Computed values

Formula	Case	Functional	Remark	Result
unmodified silver (111)	ordered monolayer of the sulfonic acid C12H26O3S (R-SO3H → RSO3* + ½ H2, R = dodecyl)	optB88-vdW on rev-vdW-DF2 geometries	this kind of calculation missed its lab check	surface coverage that minimizes the energy per molecule (out of 3.47, 3.97 and 4.63) 4.63 molecules/nm²
unmodified iridium (111)	ordered monolayer of the amine C8H19N (R-NH2 → RNH2*, R = octyl)	BEEF-vdW on rev-vdW-DF2 geometries	this kind of calculation missed its lab check	surface coverage that minimizes the energy per molecule (out of 3.93, 4.49 and 5.24) 3.93 molecules/nm²
clean RuAl(110)	ordered monolayer of the alcohol C18H38O (R-OH → RO* + ½ H2, R = octadecyl)	optB88-vdW on rev-vdW-DF2 geometries	this kind of calculation missed its lab check; r2SCAN+rVV10's magnetism here may be an artefact	surface coverage that minimizes the energy per molecule (out of 3.19, 3.99 and 5.32) 3.99 molecules/nm²
hydroxylated monoclinic-phase HfO₂ (1̄11) bearing 2.3/nm² terminal OH and 2.3/nm² bridging OH	ordered monolayer of the silanetriol C8H20O3Si (O-H* + R-Si(OH)3 → O-Si(OH)2R* + H2O, R = octyl)	BEEF-vdW on rev-vdW-DF2 geometries	this kind of calculation missed its lab check; the silanes aren't cross-linked; at one density or more, protons moved, so the layer isn't quite the equation's product; at one density or more, includes a rearrangement of the surface	surface coverage giving the lowest energy per molecule, out of 2.29 and 4.58 2.29 molecules/nm²
unmodified palladium (111)	ordered monolayer of the thiol C6H6S (R-SH → RS* + ½ H2, R = phenyl)	BEEF-vdW on rev-vdW-DF2 geometries	this kind of calculation missed its lab check; r2SCAN+rVV10's magnetism here may be an artefact	surface coverage that minimizes the energy per molecule (out of 3.81, 4.36 and 5.09) 3.81 molecules/nm²
unmodified tantalum (110)	ordered monolayer of the carboxylic acid C8H8O2 (R-COOH → RCOO* + ½ H2, R = benzyl)	rev-vdW-DF2	this kind of calculation missed its lab check; at one density or more, a carboxylate has bent over, and binds through its carbon too	surface coverage that minimizes the energy per molecule (out of 3.72, 4.35 and 5.21) 3.72 molecules/nm²